First-principles data

Formula	Symmetry	Theory	Result
CeTi2B2	I4/mmm	MACE-MPA-0 (machine-learned potential)	volume per atom 14 Å^3/atom
C32H30O8S2	P-1	HSE06+D3(BJ)	theoretical direct gap Eg,dir 1.235 eV; orientationally averaged effective hole mass (harmonic average) 5.639 m₀